Computed values

We ran PBEsol on HSE06 geometries on a tungsten substitutional on hafnium next to a tin substitutional on hafnium in monoclinic HfO2 [P2_1/c, No. 14] (charge +1, spin 1/2, about C1 symmetry, nucleus: Hf with 7 O at 2.03 to 2.23 Å, 3.43 Å from the atom with the most spin) (remark: hardly checked against measurements for such a metal; the isotropic part lacks core polarization) and found that its isotropic hyperfine coupling constant of ¹⁷⁷Hf is 29.3 MHz and its ¹⁷⁷Hf dipolar HFC A_dip (A∥ = A_iso + 2A_dip) is 1.08 MHz.